Simulation summary

SrIn3Ga2 (space group Immm) by r²SCAN -> permittivity at 633 nm (ε1) -6.6, permittivity at 633 nm (ε2) 30
Pt9AgIn2 (space group P4/mmm) by r²SCAN -> permittivity at 633 nm (ε1) -11, permittivity at 633 nm (ε2) 27
tetragonal In₂IrCoLa₆ (space group I4/mmm) by r²SCAN -> permittivity at 633 nm (ε1) -1.5, permittivity at 633 nm (ε2) 18
GdRh2Si2 (space group I4/mmm) by r²SCAN -> permittivity at 633 nm (ε1) -1.6, permittivity at 633 nm (ε2) 16
tetragonal Pd₃La₂P₄ (space group P4̄m2) by r²SCAN -> permittivity at 633 nm (ε1) 6.7, permittivity at 633 nm (ε2) 11
orthorhombic Zn₃Sm (space group Pnma) by r²SCAN -> permittivity at 633 nm (ε1) -0.07, permittivity at 633 nm (ε2) 22
rhombohedral Rh₇Ni₂Y₃ (space group R3̄m) by r²SCAN -> permittivity at 633 nm (ε1) -12, permittivity at 633 nm (ε2) 29
Y3Mg3AgAl2 (space group P-62m) by r²SCAN -> permittivity at 633 nm (ε1) -8.7, permittivity at 633 nm (ε2) 23
tetragonal Ga₃Pt₄ZrSr₂ (space group P4̄m2) by r²SCAN -> permittivity at 633 nm (ε1) -5.8, permittivity at 633 nm (ε2) 13
hexagonal BiIn (space group P6₃/m) by r2SCAN+rVV10 -> permittivity at 633 nm (ε1) -20, permittivity at 633 nm (ε2) 31
tetragonal SnZn₃Au₄Ba₂ (space group P4̄m2) by r²SCAN -> permittivity at 633 nm (ε1) -13, permittivity at 633 nm (ε2) 22
tetragonal RhCoFe₄Si₂ (space group P4̄m2) by r²SCAN -> permittivity at 633 nm (ε1) -1.0, permittivity at 633 nm (ε2) 31
monoclinic Ga₅Ir₂Sr₅ (space group C2/m) by r²SCAN -> permittivity at 633 nm (ε1) -4.9, permittivity at 633 nm (ε2) 10
ZrPdIn (space group P63/mmc) by r²SCAN -> permittivity at 633 nm (ε1) -3.5, permittivity at 633 nm (ε2) 22
orthorhombic AuCu₂Ni (space group Pmmm) by r²SCAN -> permittivity at 633 nm (ε1) -12, permittivity at 633 nm (ε2) 19
Y2AgZn3 (space group Fmmm) by r²SCAN -> permittivity at 633 nm (ε1) -9.4, permittivity at 633 nm (ε2) 10